Calculated properties

pyrite-type MgF₂, (001)-oriented surface, 9.9 Å thick film; HSE06@PBE; E_vac − E_CBM 2.13 eV
Sc2Pt3Si2 (Pbam), (010) surface, 13.0 Å film; DFT (PBE); work function φ 3.37 eV
ZrNbN₂ (P6̄m2, hexagonal), (112̄0)-oriented surface, 9.2 Å thick film; DFT (PBE); work function φ 3.79 eV
CdZn₂O₃ (P3m1, trigonal), (112̄0)-oriented surface, 10.1 Å thick film; DFT (PBE); E_vac − E_CBM 4.96 eV